Calculated properties

- gaseous GaMe2(OCH2CF3), name: dimethyl(2,2,2-trifluoroethoxo)gallium: G0W0@ωB97X-D3(BJ)//ωB97X-D3(BJ) (remark: not checked against measurements) ionisation energy of occupied level 8, counted from the highest, degenerate levels grouped 15.1 eV, ionisation energy of occupied level 9, counted from the highest, degenerate levels grouped 15.2 eV, ionisation energy of occupied level 10, counted from the highest, degenerate levels grouped 15.5 eV, ionisation energy of occupied level 11, counted from the highest, degenerate levels grouped 15.9 eV, ionisation energy of occupied level 12, counted from the highest, degenerate levels grouped 16.6 eV, ionisation energy of occupied level 13, counted from the highest, degenerate levels grouped 16.8 eV
- H elimination from adsorbed AlH₂(acac), giving adsorbed AlH(acac) and H, on Mo(110), acac: acetylacetonate: rev-vdW-DF2 (remark: this method puts whole depositions too far uphill) ΔE_rxn (species adsorbed separately) -0.34 eV
- titanium silicide (TiSi₂) in Cmcm, orthorhombic, bromine interstitial, Br kicks out one Si and occupies its site, HBr and H₂ partial pressures of 1 bar each, neglecting compound formation: PBEsol on rescaled r2SCAN geometries (remark: not checked against measurements; the lowest interstitial has a host atom off its site, which may take a high barrier to reach) log₁₀ solubility of Br (Br/host atomic ratio) at 100 °C -109.8, log₁₀ solubility of Br (Br/host atomic ratio) at 400 °C -63.1, log₁₀ solubility of Br (Br/host atomic ratio) at 800 °C -41.4
- the reaction RuO3* → RuO2* + O* on Al/Ru-terminated RuAl(110): optB88-vdW//rev-vdW-DF2 (remark: the same calculation in rev-vdW-DF2 missed its lab check; the barrier may be far too high, as the top wasn't joined to the reactant; no saddle, as the path falls straight to the products) peak energy of the proposed reaction pathway with respect to the adsorbed reactant 0.35 eV, apparent barrier along the proposed path, referenced to the gas-phase reactant -5.10 eV
- hexagonal La2O3 in P-3m1, Si on La's site next to interstitial H, charge +2, C1 but nearly Cs symmetry, local vibrational mode: the 4th highest of 7, a bend or wag of H across its bond to O: DFT-r2SCAN (remark: may depend on the cell's size and k-points) harmonic wavenumber 834 cm-1, harmonic vibrational frequency of the deuterated defect (H → D) 606 cm-1, harmonic wavenumber for ²⁸Si → ³⁰Si isotopic substitution at the Si atom of the defect 833 cm-1
- amorphous multicomponent oxide with In, Ga and Zn cations in a mole ratio of 1:4:1, In atom (bonded to 6 O; 3.42 Å from the defect) at interstitial H (charge -1; as H on metal; nearest metals Ga at 1.6 Å, Ga at 1.6 Å, Ga at 2.5 Å, Ga at 3.1 Å and Ga at 3.3 Å): DFT-r2SCAN (remark: such values missed their lab check, which had only other elements; a learned potential made the glass; usually not the lowest form at this charge; includes a lasting rearrangement of the glass) QCC C_Q for In-115 236 MHz, quadrupolar asymmetry 0.73
- gas-phase dissociative electron attachment e⁻ + TiCl3(dmp) → TiCl3 + dmp⁻, dmp: 3-dimethylaminopropyl: ωB97M-V//ωB97X-D3(BJ) (remark: not checked against measurements) reaction threshold energy from thermochemistry at 0 K 2.61 eV
- amorphous Ga-Zn-O with Ga:Zn = 1:1, Zn atom (bonded to 4 O; 2.87 Å from the defect) at interstitial H (charge -1; as H on metal; nearest metals Ga at 1.5 Å, Zn at 2.1 Å, Ga at 2.7 Å, Zn at 2.9 Å and Ga at 3.1 Å): HSE06 on r2SCAN geometries (remark: such values missed their lab check; a learned potential made the glass; usually not the lowest form at this charge; includes a lasting rearrangement of the glass) nuclear quadrupole coupling constant C_Q of ⁶⁷Zn 20.7 MHz
- conversion of surface-bound CH₃CH(CH₃)OH to surface-bound CH₃CH(CH₂)OH and one H adatom on Ir(111) with acac preadsorbed at an areal density of 3.1 nm⁻², 1.61 nm² cell, acac: acetylacetonate: rev-vdW-DF2 (remark: the layer has a lower arrangement that the search missed; the layer rearranges into a higher form than its reference, and a lower one may exist; the search may have missed a lower arrangement of the layer) r(C···H) of the scissile bond in the transition structure 1.44 angstrom, modulus of the imaginary harmonic frequency of the transition structure on a rigid slab 879 cm-1, transition-state net Bader charge of the adsorbate 0.09 e, ΔE_ZPE‡ for the forward reaction -0.14 eV
- the gas-phase oxidative addition IrCp(CO) + HBr → IrHCpBr(CO): r2SCAN-D4//ωB97X-D3(BJ) (remark: the same calculation in ωB97M-V missed its lab check on transition metals' reaction enthalpies; strong spin-orbit coupling is left out) 298 K reaction enthalpy -254.6 kJ mol⁻¹
- gas-phase formation of Ti(C₂H₅)₂Cl₂ and Zn(C₂H₅)Cl from Ti(C₂H₅)Cl₃ and Zn(C₂H₅)₂ via ligand exchange: transition-state theory with Eckart tunneling on r2SCAN-D4//ωB97X-D3(BJ) (remark: not checked against measurements; a lower saddle may exist; overstated, as the saddle lies below the reactants) decadic logarithm of the reaction rate constant in cm³ per molecule per second at 100 °C in the high-pressure limit -17.1, decadic logarithm of the reaction rate constant in cm³ per molecule per second at 200 °C in the high-pressure limit -17.0, decadic logarithm of the reaction rate constant in cm³ per molecule per second at 300 °C in the high-pressure limit -16.9, decadic logarithm of the reaction rate constant in cm³ per molecule per second at 400 °C in the high-pressure limit -16.8
- gas-phase reaction WH2Cp2 → WH2Cp + Cp: a collision-limit estimate on PBE0-D3(BJ) with Lindemann falloff (remark: not checked against measurements; a ground state's spin is unsure; the products need a change of spin) log k upper limit (base 10, k in s⁻¹) at 300 °C and 100 Pa N₂ -24.3
- Re in P6₃/mmc, hexagonal, V substituting for Re at the I2 intrinsic stacking fault on (0001): DFT-r2SCAN (remark: this method missed its lab check) change in fault energy per 1% of sites, estimated for a dilute random solid solution -25.0 mJ/m²
- slab of Si₀.₅Ge₀.₅(100)-(2×1) with one Cl at each end of every surface dimer, one impact of a neutral 50 eV Ar atom, incidence angle 75° to the normal, impact parameters 1.85 Å (Cl, 1.9 Å above the top) and 1.08 Å (Cl, 2.0 Å above the top), 0 K, depth zero at the highest host atom, positive inward, negative outward: r2SCAN molecular dynamics (remark: one trajectory, not a mean) kinetic energy of the substrate at t = 25.9 fs 0.00 eV, kinetic energy of the substrate at t = 30.1 fs 0.00 eV, kinetic energy of the substrate at t = 68.2 fs 1.30 eV, kinetic energy of the substrate at t = 84.8 fs 2.76 eV, kinetic energy of the substrate at t = 104 fs 4.25 eV, kinetic energy of the substrate at t = 140.4 fs 2.95 eV
- (110) surface of silicon with every outermost atom terminated by a single hydrogen atom, etch step (*Si)(*SiH)2Si• + CF3I(g) → (*Si)(*SiH)2SiI + CF3(g) (the dangling bond taking I from CF3I), periodic slab with a lateral area of 1.25 nm²: rev-vdW-DF2//r2SCAN+rVV10 (remark: not checked against measurements) pre-reaction adsorption energy (negative = favorable) -0.28 eV, net energy change from isolated reactants to isolated products -0.49 eV, reaction energy from separated reactants to adsorbed products -0.66 eV, energy required to desorb the volatile reaction product 0.17 eV
- yttrium- and phosphorus-codoped HfO₂, space group Pbcn (No. 60), cation-site fractions 3.12% Y and 3.12% P, relaxed lattice parameters and positions (zero stress), one Hf₃₀YPO₆₄ SQS, no configurational averaging: HSE06 on r2SCAN+rVV10 geometries (remark: not checked against measurements) highest occupied level relative to that of the polar Pca2_1 phase, aligned at the anions -0.36 eV, CBM relative to the polar Pca21 phase's CBM, anion-aligned -0.04 eV
- Al₃O₃N in non-crystalline form, reaction Al-O + NH3 → Al-NH2 + H-O of one molecule with one Al-O bond, at one 1.98 Å bond picked as typical, with the attacked Al bonded to 3 O and 2 N, and the leaving O to 3 Al at angles of 88° and 123° to the bond, in the product: r2SCAN+rVV10 (remark: a learned potential made the glass; other bonds change too) attacked-Al Bader charge 2.46 e, atoms-in-molecules (AIM) net charge of the leaving oxygen -1.50 e, QTAIM charge of the molecule's N atom -1.73 e, Bader charge of the transferred hydrogen 0.60 e
- hafnium carbide (HfC) in Fm3̄m, cubic, boron interstitial, lowest-energy site, B coordinated by 3 C and 1 Hf, B from B₂H₆ with H₂ as by-product: DFT-r2SCAN (remark: not checked against measurements) solution energy without ZPE correction 3.09 eV, heat of solution with zero-point correction 2.77 eV
- wurtzite GaN in P63mc, Be on Ga's site next to Ca on Ga's site, charge -1, spin 1/2, about C1 symmetry, nucleus: Ga with 4 N at 1.91 to 1.98 Å, 1.98 Å from the atom with the most spin: r2SCAN on HSE06 geometries (remark: the isotropic part lacks core polarization; in a test radical the isotropic part was over 25% off the all-electron value) Fermi contact term for ⁶⁹Ga -86.5 MHz, dipolar hyperfine coupling T(⁶⁹Ga) (A∥ = A_iso + 2T) -2.89 MHz
- regular Si-Si bond with added OH near the interface of nitrided SiO2 on Si(001), depth in Si = 1.2 Å, relative to interface 1: DFT-HSE06 (remark: one site in one model; a lower structure may be missing; not checked against measurements) passivation energy with atoms taken from or released to O₂ and H₂ molecules, EF at mid-gap of Si (negative exothermic) -2.91 eV, H₂O passivation energy E_pass with 1/2 H₂ evolved (EF = Ev + Eg/2 of Si, exothermic if negative) -0.29 eV
- sphalerite ZnSe, nitrogen substitutional on selenium, charge -1, Td symmetry, local vibrational mode: the only one, 3-fold degenerate: DFT-r2SCAN fraction of the mode's kinetic energy localized on the defect's N atom 0.92, largest single-atom fractional contribution to the mode kinetic energy among the 4 Zn neighbors 1.97 Å away from the N of the defect 0.02, squared amplitude of the normalized mass-weighted eigenvector on a Zn atom 1.97 Å from the defect N, 2nd largest of 4 such values 0.02, kinetic energy fraction of the mode localised on the 3rd largest contributor of the 4 Zn neighbours at 1.97 Å from the defect N 0.02, fraction of the mode's kinetic energy on a Zn atom 1.97 Å from the defect's N atom (4th largest fraction among 4 such atoms) 0.02
- product complex of the gas-phase reaction Ru(EtCp)(dmpd) + Si(NH2)4 → Ru(dmpd)(NH2) + Si(NH2)3(cyclo[C(CH2CH3)CHCHCHCH]), singlet; second reactant: a molecular model of an amino group; surface modeled: silicon nitride; dmpd: 2,4-dimethylpentadienyl: r2SCAN-D4//ωB97X-D3(BJ) (remark: not checked against measurements) H − H(separated reactants) at 298 K 140.4 kJ mol⁻¹
- gamma-InSe in R3m, rhombohedral, nickel interstitial: DD-RSH-CAM (remark: a lower state may be missing; less sure for a partly filled d or f shell; this method missed its lab check) (2+/+) double donor level above the valence band 1.16 eV, (2+/+) double donor level below the conduction band 0.29 eV
- cubic diamond (C), substitutional zirconium, N↑ − N↓ equivalent to 0 μB at q = 0 and 1 μB at q = -1: HISS (remark: such barriers missed their lab check, and real ones can be far lower) Eb,n (classical, CC diagram, q = 0 before capture) 0.00 eV